Calculated properties

rSCAN run on L12 Pt3Sn in Pm-3m finished: density of states within about 0.4 eV of the Fermi level = 0.317 states/eV per atom
PET-MAD-S 1.6 (machine-learned potential) run on RaAs2O6 in P-31m finished: elastic constant C44 = 46.29 GPa, Poisson's ratio (Hill average) = 0.280, longitudinal speed of sound in a polycrystal = 5.370 km/s, transverse speed of sound in a polycrystal = 2.966 km/s, elastic Debye temperature = 408.2 K
r²SCAN+SOC run on LaYAl2 in P4/mmm, Cd_Al center, 1 in 16 finished: density of states within about 0.4 eV of the Fermi level = 0.480 states/eV per atom
MS-B86bl run on Nb4B2SnS in P-6m2, (11-20) surface, 8.2 Å film finished: work function = 3.78 eV
DFT (PBEsol) run on Sr6RhGa2 in P31m, neutral Vac_Ga center, 27-atom cell finished: density of states within about 0.4 eV of the Fermi level = 0.780 states/eV per atom
hybrid DFT (HSE06) run on CrGe2F6 in P-1, two-dimensional crystal, 1 layer (remark: doubtful: it includes the strain energy of another functional's geometry) finished: formation energy = -2.35 eV/atom
HISS run on ordered In0.5Ga0.5P0.5As0.5 in Pmm2, (010) facet, 10.2 Å film finished: ionization energy = 5.48 eV
DFT (PBEsol) run on TiCoSi in P-62m, Ag_Co center, 1 in 9 finished: substitution energy = 1.74 eV
DFT-LDA run on ScAlInGaO6 in R3 finished: volume = 10.3 Å³/atom
PET-OMat-S (machine-learned potential) run on YRhPdIn in F-43m finished: lowest optical phonon at the zone centre (negative if imaginary) = 89.46 cm⁻¹
hybrid DFT (HSE06) run on ScAl2Si in I-4m2, neutral Al-on-Si antisite, 36-atom cell, from the pure elements (remark: doubtful: it includes the strain energy of another functional's geometry) finished: formation energy = 0.10 eV
DFT (PBEsol) run on Sc2TiZn3 in P4/mmm, (110) facet, 6.9 Å film finished: work function = 3.99 eV
vdW-DF2 run on Pt4NiCuAl9 in Cm, neutral Pt vacancy (site 1 of 4), 45-atom cell, from the pure elements (remark: doubtful: it includes the strain energy of another functional's geometry) finished: formation energy = 1.11 eV
WC run on YInI6, neutral Y vacancy in a sheet, 32-atom cell (remark: doubtful) finished: calculated widest gap near the Fermi level = 0.899 eV
DFT (r2SCAN) run on Ta4W4Mo3 in C2/m, (110) facet, 8.9 Å film finished: density of states within about 0.2 eV of the Fermi level = 0.733 states/eV per atom
DFT (r2SCAN) run on Ti7WC6N2 in Pm, Mo substituting for Ti (site 1 of 7), 1 in 14 finished: substitution energy = 2.09 eV